| formula | symmetry | method | remark | mixing energy relative to TaNO and NbNO in the P21/c structure [meV per atom] |
|---|---|---|---|---|
| TaNb3N4O4 | P1 | HSE06 | doubtful: it includes the strain energy of another functional's geometry | 0.147 |